First-principles data

cubic CoAl2O4 (Fd-3m, No. 227), neutral Al vacancy, 28-atom host supercell | GGA-PBE (remark: doubtful) | total spin moment per cell: 0.001 Bohr magnetons | maximum local spin moment: 2.865 Bohr magnetons